Calculated properties

one Cr atom on free-standing monolayer h-BN with a four-atom hole (one N and its three neighbours), where it lands by r2SCAN+rVV10 → Bader charge of Cr 1.53 e, Hirshfeld moment of Cr 3.28 μB, net spin moment 0 μB, shortest Cr-N distance 1.86 Å
single Cr atom on S-deficient freestanding monolayer 1T-ZrS$_{2}$, one S atom removed from the top surface, adsorption site on approach from below by r2SCAN+rVV10 → Bader charge of Cr 0.91 e, shortest Cr-S distance 2.27 Å, shortest Cr-Zr distance 3.08 Å
single Cr atom on free-standing graphene with a single C vacancy (biaxial tension, 4%), at its landing site by r2SCAN+rVV10 → Bader charge of Cr 1.24 e, Hirshfeld moment of Cr 2.47 μB, net spin moment 2 μB, shortest Cr-C distance 1.87 Å